Computed values

transition-state theory on rev-vdW-DF2//r²SCAN+rVV10 run on Si(001)-(2×1) with no spectator adsorbates around the reaction site, reaction SiHCl2* → SiHCl* + Cl* (decomposition of an adsorbed fragment; the group's Cl moves to a surface Si atom that is three or more bonds from its site, and its Si atom bonds to a surface Si atom that is two bonds from its site) at the two atoms of one dimer (Si-SiHCl2 and Si-H), 2.36 nm² cell (remark: r2SCAN+rVV10 missed its lab check on barriers; a state with two lone dangling bonds may have a lower, spin-polarized form; the reference surface relaxed to a lower form) finished: log10[k(400 °C)/s⁻¹] = 8.4, log10[k(600 °C)/s⁻¹] = 9.3, log10[k(800 °C)/s⁻¹] = 9.9, log10[k(1000 °C)/s⁻¹] = 10.3
transition-state theory on RPBE//r²SCAN+rVV10 run on (0001) surface of β-Si₃N₄ with 6.0 NH₂ nm⁻² and 6.0 NH nm⁻², etch step (*N)2(*NH)Si(NH2) + HF(g) + H2O(g) → (*N)2SiF(NH2)···*NH2 + H2O(g) (HF adding across the Si-N back bond (to *NH), with H2O as the proton's relay), 1.50 nm² cell (remark: r2SCAN+rVV10 missed its lab check on barriers; a lower path may exist; the products lie above the transition state) finished: log10 k_ads→TS (s⁻¹) at 25 °C, adsorbed state as reactant = -14.2, log10 k_ads→TS (s⁻¹) at 250 °C, adsorbed state as reactant = -2.9, log10 k_ads→TS (s⁻¹) at 600 °C, adsorbed state as reactant = 3.1
transition-state theory on rev-vdW-DF2//r²SCAN+rVV10 run on α-cristobalite SiO2(101) with 4.9 single silanols per nm², reaction O-SiH2(NEt2)* + H2O → O-SiH(NEt2)(OH)* + H2 (co-reactant's ligand exchange; following O-H* + SiH2(NEt2)2 → O-SiH2(NEt2)* + HNEt2; the grafted Si is bonded to one O of the surface), 1.63 nm² cell (remark: r2SCAN+rVV10 missed its lab check on barriers; a higher saddle may lie on the way) finished: log10 surface reaction rate constant (s⁻¹, from the adsorbed state, 300 °C) = -0.1, log10 surface reaction rate constant (s⁻¹, from the adsorbed state, 400 °C) = 1.6
transition-state theory on r²SCAN+rVV10 run on Ge(001)-(2×1) with no spectator adsorbates around the reaction site, reaction SiH2Cl* → SiH2* + Cl* (decomposition of an adsorbed fragment; the group's Cl moves to a surface Ge atom that is bonded to its site, and its Si atom bonds to a surface Ge atom that is bonded to its site) at neighbouring atoms of two dimers in one row (Ge-SiH2Cl and Ge-Cl), 2.56 nm² cell (remark: this method missed its lab check on barriers; the reference surface relaxed to a lower form) finished: log10[k(300 °C)/s⁻¹] = 5.7, log10[k(400 °C)/s⁻¹] = 6.7, log10[k(500 °C)/s⁻¹] = 7.4
transition-state theory on r²SCAN+rVV10 run on Si₀.₅Ge₀.₅(100)-2×1 with one H saturating the dangling bond of each dimer atom, etch step (*Ge)(*Si)(*SiH)GeF + HF(g) + H2O(g) → (*Ge)(*SiH)GeF2 + *SiH + H2O(g) (HF breaking the Ge-Si back bond, with H2O as the proton's relay), at the Ge that starts bonded to F at 1.77, Si at 2.40, Si at 2.47 and Ge at 2.44 Å, whose 2.40 Å bond breaks, 1.22 nm² cell (remark: this method missed its lab check on barriers; one random arrangement of the alloy) finished: log10 of the elementary-step rate constant in s⁻¹ from the adsorbed state at T = 25 °C = -15.8, log10 of the elementary-step rate constant in s⁻¹ from the adsorbed state at T = 250 °C = -4.2, log10 of the elementary-step rate constant in s⁻¹ from the adsorbed state at T = 600 °C = 2.0
transition-state theory on rev-vdW-DF2//r²SCAN+rVV10 run on hydroxylated α-Al2O3(0001), with 15.3 bridging OH per nm², reaction O-H* + (O)2GaEt* → (O)3Ga* + C2H6 (later ligand exchange; following O-H* + GaEt3 → O-GaEt2* + C2H6 and then O-H* + O-GaEt2* → (O)2GaEt* + C2H6; the grafted Ga is bonded to two O and one OH of the surface), 1.37 nm² cell (remark: r2SCAN+rVV10 missed its lab check on barriers) finished: lg(k/s⁻¹) for passage through the transition state at 100 °C = -6.2, lg(k/s⁻¹) for passage through the transition state at 200 °C = -2.2, lg(k/s⁻¹) for passage through the transition state at 300 °C = 0.4, lg(k/s⁻¹) for passage through the transition state at 400 °C = 2.3
transition-state theory on rev-vdW-DF2//r²SCAN+rVV10 run on otherwise H-covered InN(000-1), reaction C2H5* + H* → C2H6(g) (recombinative desorption) at two neighbouring top atoms (N-C2H5 and N-H), H on three top atoms in four, 1.30 nm² cell (remark: r2SCAN+rVV10 missed its lab check on barriers; a spin crossing wasn't calculated; its electronic state is in doubt) finished: log10[k(400 °C)/s⁻¹] = -11.6, log10[k(550 °C)/s⁻¹] = -6.6, log10[k(700 °C)/s⁻¹] = -3.1
transition-state theory on ωB97M-V//r²SCAN+rVV10 run on amorphous HfO₂ with 6.7 OH/nm², reaction O-H* + O-HfCl3* → (O)2HfCl2* + HCl (later ligand exchange; following O-H* + HfCl4 → O-HfCl3* + HCl; the grafted Hf is bonded to one O and one OH of the surface), 1.19 nm² cell (remark: r2SCAN+rVV10 missed its lab check on barriers; a higher saddle may lie on the way; may be largely strain; one patch of a glass that a learned potential made; the products lie above the transition state) finished: log10[k(100 °C)/s⁻¹] = -0.8, log10[k(200 °C)/s⁻¹] = 1.9, log10[k(300 °C)/s⁻¹] = 3.7, log10[k(400 °C)/s⁻¹] = 4.9